{"compound": "InGaZnO₄ (amorphous, low density, 5.24 g/cm³)", "system": "Zn atom (bonded to 5 O; 2.49 Å from the defect) at interstitial H (charge +1; as a hydroxyl; nearest metals Ga at 2.4 Å, Zn at 2.5 Å, In at 2.9 Å, Zn at 2.9 Å and Zn at 3.0 Å)", "method": "HSE06 on r2SCAN geometries", "remark": "such values missed their lab check; a learned potential made the glass; includes a lasting rearrangement of the glass", "C_Q (e²qQ/h) of ⁶⁷Zn [MHz]": 14.5}
{"compound": "nickel(II) telluride", "space_group": "R3̄m, rhombohedral", "method": "PBEsol + Boltzmann transport with electron-phonon scattering", "remark": "the same calculation in r2SCAN missed its lab check on Hall coefficients for a constant mean free path; without dispersion, so weakly bound layers or chains may lie too far apart", "normal Hall coefficient at 295 K (low field along a, negative for n-type conduction) [×10⁻¹⁰ m³/C]": 1.57, "ordinary weak-field Hall coefficient at 295 K with the field along the c axis (negative for electron-like carriers) [×10⁻¹⁰ m³/C]": 3.22, "direction-averaged ordinary low-field Hall coefficient RH at 295 K (negative for electrons) [×10⁻¹⁰ m³/C]": 2.12, "phonon-limited μH at 295 K (from directional averages) [cm²/(V s)]": 12}
{"compound": "RhCl₂* + H* -> RhCl* + HCl* on Rh (111)", "method": "optB88-vdW//rev-vdW-DF2", "remark": "this method puts whole depositions too far uphill", "reaction energy at infinite separation of the adsorbed species [eV]": 1.62}
{"compound": "Si", "space_group": "Fd-3m", "system": "Si vacancy at the 90° Shockley partial, Burgers vector 1/6⟨112⟩, line along ⟨110⟩, glide plane (111), core structure: glide set, with the double-period reconstruction, one defect per 15.4 Å of line", "method": "HSE06 on r2SCAN geometries", "remark": "the same calculation in r2SCAN missed its lab check", "defect–dislocation binding energy for q = 0, positive for attraction [eV]": 2.14}
{"compound": "rutile germanium dioxide", "system": "As interstitial", "method": "DD-RSH-CAM", "remark": "a lower state may be missing; the host's gap may be too wide; this method missed its lab check", "(3+/+) transition level above the valence band [eV]": 4.25, "(3+/+) transition level below the conduction band [eV]": 0.98}
{"compound": "cyclo[C(CH₃)(SiI₂)CHCHCHCH]* on Si-terminated PtSi(011) (lattice axes b < a < c)", "method": "rev-vdW-DF2", "minimum bond length from adsorbed-species silicon to surface platinum [Å]": 2.37, "minimum bond length from adsorbed-species iodine to surface silicon [Å]": 2.99, "minimum bond length from adsorbed-species carbon to surface silicon [Å]": 1.97, "longest C-C bond length in the adsorbate [Å]": 1.58, "C–Si bond length in the adsorbate [Å]": 1.91, "d_max(Si-I) within the adsorbate [Å]": 2.59}
{"compound": "iridium", "system": "substitutional Zn", "method": "RPBE", "remark": "the same calculation in PBEsol missed its lab check", "relaxation volume ΔV_rel [Å^3]": -0.3, "dE_f/dε for biaxial strain in the (111) plane, tension positive [meV/%]": 8, "strain coefficient of the formation energy for uniaxial stress along [100], tension positive [meV/%]": 2}
{"compound": "F on O's site in amorphous In-Ga-Zn oxide (In:Ga:Zn = 3:2:1)", "system": "at an O site originally bonded to Ga at 1.82 Å, Zn at 1.88 Å, In at 2.14 Å", "method": "r²SCAN", "remark": "a learned potential made the glass; not checked against measurements; one site in one model", "O vacancy filling energy relative to ½F₂ (q = 0 empty, q = +1 filled, EF at the CBM, negative if exothermic) [eV]": -4.88, "O vacancy filling energy relative to ½F₂ (q = +2 empty, q = +1 filled, EF at the CBM, negative if exothermic) [eV]": -4.48}
{"compound": "gaseous isopropanol (iPrOH)", "system": "O atom (bonded to H and C), free molecule", "method": "r2SCAN on r2SCAN+rVV10 geometries", "ground-state q_Bader(O) [e]": -1.24, "q_Bader(O) with the core hole (hole charge included) [e]": -0.73}
{"compound": "CpH adsorbed on Mo/Si-terminated tetragonal MoSi2(110)", "method": "detailed balance with unit sticking on optB88-vdW//rev-vdW-DF2", "remark": "the same calculation in rev-vdW-DF2 missed its lab check on binding energies", "log10(k_des/s⁻¹) at 200 °C": 1.1, "log10(k_des/s⁻¹) at 300 °C": 4.1, "log10(k_des/s⁻¹) at 400 °C": 6.2}
{"compound": "single gas-phase pair of neutral Ne and Pb atoms", "system": "lowest-lying state found, measured from the free-atom dissociation limit", "method": "scalar-relativistic r2SCAN", "remark": "not checked against measurements", "pair potential V(r) at r = 0.25 Å [eV]": 7896.4, "pair potential V(r) at r = 0.3 Å [eV]": 5083.3, "pair potential V(r) at r = 0.35 Å [eV]": 3437.5, "pair potential V(r) at r = 0.4 Å [eV]": 2415.5, "pair potential V(r) at r = 0.45 Å [eV]": 1739.7, "pair potential V(r) at r = 0.5 Å [eV]": 1273.3}
{"compound": "otherwise H-covered InN(0001)", "system": "reaction GaH(g) + NH2* → NH(GaH2)* (insertion in a surface bond) at a surface In atom, H on three top atoms in four, a neighbouring In bears H, 1.30 nm² cell", "method": "r2SCAN+rVV10", "remark": "not checked against measurements; the surface rearranged as it relaxed", "reactant adsorption energy (negative if bound) [eV]": -3.02, "ΔE_rxn from the separated reactants to the product [eV]": -1.86}